Simulation summary

PtSbS4 (space group C2/m, #12) was studied in r²SCAN+rVV10, where its absorption of a small sphere in water (400 to 700 nm) equals 5.7 μm²/μm³ and its absorption of a small sphere in water (700 to 1350 nm) equals 2.7 μm²/μm³.
Mg5Rh2 intermetallic (space group P6_3/mmc, #194) was studied in r²SCAN, where its absorption of a small sphere in water (400 to 700 nm) equals 21 μm²/μm³ and its absorption of a small sphere in water (700 to 1350 nm) equals 4.9 μm²/μm³.
Sc3Rh2PdSn3 intermetallic (space group P-62m, #189) was studied in r²SCAN, where its absorption of a small sphere in water (400 to 700 nm) equals 12 μm²/μm³ and its absorption of a small sphere in water (700 to 1350 nm) equals 4.4 μm²/μm³.
CaPt2Sn intermetallic (space group P6_3/mmc, #194) was studied in r²SCAN, where its absorption of a small sphere in water (400 to 700 nm) equals 26 μm²/μm³ and its absorption of a small sphere in water (700 to 1350 nm) equals 6.3 μm²/μm³.